Simulation summary

Q: What does harmonic transition-state theory on RPBE//rev-vdW-DF2 give for the elementary step Mo(NH3)F* → MoF* + NH3* on the Mo/N termination of β-Mo2N(001) (remark: the program warned about an electronic state)?
A: The log10 of the backward rate constant in s⁻¹ (300 °C, per site at unit coverages) is 6.8.